Simulation summary

hexagonal Zr₅SiSb₃ [P6₃/mcm] was studied in the learned potential PET-MAD (at r2SCAN's structures), where its formation energy by a learned potential equals -0.888 eV per atom, its height by a learned potential above the mixture, or above the other try equals -6 meV per atom and its pressure by a learned potential at DFT's cell equals 1 GPa.